DFT results

We ran r²SCAN on O in the Σ5 (001) twist grain boundary of BCC Mo (Γ = 1/0.99 atoms/nm²) (remark: this method missed its lab check) and found that its lowest segregation energy, referenced to an interstitial site in bulk Mo (negative values favour segregation) is -2.71 eV.